Ti2Sn3S7Se3 (P3m1), +1.5% uniaxial strain along [11-20] by rVV10 (remark: doubtful: the cells may differ in a second way, such as a distortion that only some of them made, so their differences needn't come from the stated change) => calculated direct band gap 0.305 eV